Calculated properties

BEEF-vdW predicts that AuLaSb2 in No. 129 (remark: doubtful) has a density of states within about 0.2 eV of the Fermi level of 0.360 states/eV per atom.
HSE06 gives MgCsRbCl4 in No. 107 (remark: doubtful) a hole mass (harmonic mean over directions) of 2.882 m_e.